DFT results

According to r2SCAN+rVV10, a surface As atom (bonded to Ga, and to N of the adsorbate; 0.1 Å above the adsorbate-free surface's top heavy atom) beside reacted NF3 (split into FN (on As and Ga) and 2 × F (on Ga)) on bare (110) face of GaAs (coverage 0.74 per nm²) (remark: other products may be lower) has a bond length As-Ga of 2.49 Å and a bond length As-N (to the adsorbate) of 1.77 Å.
According to r2SCAN-D4/SMD//B3LYP-D4 with 12 explicit outer waters, the complex formation equilibrium [Rh(H2O)6]³⁺ + C2H8N2 ⇄ [Rh(C2H8N2)(H2O)4]³⁺ + 2 H2O in aqueous medium (ligand, in any protonation state: ethylenediamine) (remark: the same calculation in ωB97M-V/SMD missed its lab check; the method's mean absolute error on like measurements is 2.9 log units; a structure keeps a stray imaginary mode) has a log10 of the binding constant at 25 °C of 26.4.
According to r2SCAN on HSE06 geometries, Fe on Hf's site in HfSiO4 (I41/amd) (charge +1, spin 7/2, about C1 symmetry, nucleus: O with 1 Si at 1.66 Å and 1 Hf at 2.13 Å, 2.82 Å from the atom with the most spin) (remark: in a test radical the isotropic part was over 25% off the all-electron value) has an isotropic ¹⁷O hyperfine coupling a of -11.5 MHz and an axial ¹⁷O hyperfine coupling b (A∥ = a + 2b) of -14.1 MHz.
According to LAK on r2SCAN geometries, a Zn atom (bonded to 4 O; 3.51 Å from the defect) at an O vacancy (charge 0; the missing O was bonded to 2 Ga and 1 Zn; nearest metals Ga at 1.5 Å, Ga at 1.7 Å, Zn at 2.0 Å, Zn at 3.5 Å and Ga at 3.6 Å) in amorphous 1:1:2 indium-gallium-zinc oxide (remark: such values missed their lab check; a learned potential made the glass) has a quadrupole coupling C_Q of ⁶⁷Zn of -12.2 MHz.
According to r2SCAN+rVV10, the band of the bend of OH bonded to Ga and In (the lower in wavenumber of 2 such; one mode per cell) at the reacting site before the step O-MoO2Cl* + H2O → O-MoO2(OH)* + HCl (earlier: MoO2Cl2 binds at O-H and loses Cl as HCl) on InGaZnO4 (amorphous, surface OH: 6.9 nm⁻²) (1.2 nm² cell) (remark: not checked against measurements; one small patch, and a learned potential made the glass) has an infrared intensity (per cell, field normal to the surface) of 4.7 km/mol.
According to rev-vdW-DF2, the reaction Ni(EtCp)2* + O* → Ni(EtCp)* + cyclo[C(CH2CH3)(O)CHCHCHCH]* on Ni(111) (remark: this method puts whole depositions too far uphill) has a reaction energy (each species adsorbed separately) of -0.78 eV.
According to LDA, antipolar orthorhombic (Pbca) Hf0.5Zr0.5O2 co-doped with 6.25 cat.% Ge and 6.25 cat.% Ti (stress-free, one quasi-random Hf14Zr14Ge2Ti2O64 cell) (remark: not checked against measurements) has an energy relative to the polar Pca21 phase of 10.8 meV per formula unit.
According to PBEsol on r2SCAN geometries, Sb on C's site in W2C (P-31m) (the lowest of the inequivalent sites, rich limits set by the pure elements or spontaneous vacancies, ignoring other compounds) (remark: not checked against measurements) has a solution energy (W-rich, Sb from bulk Sb) of 7.26 eV and a solution energy (C-rich, Sb from bulk Sb) of 7.47 eV.
At the RPBE level, Ru substituting for Al at the coincidence interface of Al3Sc(111) with Ru(0001) (one solute atom per 0.87 nm², matched at 3:13 surface cells, rotated by 16.1°, Ru strained by 2.7% and 2.7%) (remark: the same calculation in r2SCAN missed its lab check; an idealized interface, with no sites tried inside the Ru; the conductor would break within itself first) shows a Rice-Wang change in the work of separation per solute atom (negative if embrittling) (solute on the Al3Sc fracture surface) of 0.39 eV.
At the r2SCAN+rVV10 level, a surface O atom (bonded to 3 Hf, and to Si of the adsorbate; 1.4 Å below the adsorbate-free surface's top heavy atom) beside the adsorbed product of the step O-SiH2(NEt2)* + H2O → O-SiH2(OH)* + HNEt2 (earlier: SiH2(NEt2)2 binds at O-H and loses NEt2 as HNEt2) on hydroxylated monoclinic HfO2(-111) surface (2.3 terminal OH/nm², 2.3 bridging OH/nm²) (coverage 0.76 per nm²) (remark: the product may have lower forms) shows a shortest bond length O-Hf of 2.21 Å, a longest bond length O-Hf of 2.34 Å and a bond length O-Si (to the adsorbate) of 1.76 Å.
According to HSE06, the Zr_Al-B_Al complex in wurtzite aluminium nitride (P6_3mc, #186) (in its lowest form at each charge) (remark: not checked against measurements) has a change in formation energy at a hydrostatic volume change of -1.5% (charge -1, Fermi level at the valence band top) of 87 meV, a change in formation energy at a hydrostatic volume change of +1.5% (charge -1, Fermi level at the valence band top) of -92 meV, a change in formation energy at +2% biaxial strain in the (001) plane (charge -1, Fermi level at the valence band top) of -566 meV, a change in formation energy at -1% strain under uniaxial stress along [100] in the most favourable orientation (charge -1, Fermi level at the valence band top) of -2 meV and a change in formation energy at +1% strain under uniaxial stress along [100] in the most favourable orientation (charge -1, Fermi level at the valence band top) of -148 meV.
According to LAK on r2SCAN geometries, a Ga atom (bonded to 5 O at 1.84 to 2.13 Å) in amorphous 2:3:1 indium-gallium-zinc oxide (defect-free, quenched sample 6) (remark: such values missed their lab check; a learned potential made the glass) has a quadrupole coupling C_Q of ⁷¹Ga of 10.2 MHz.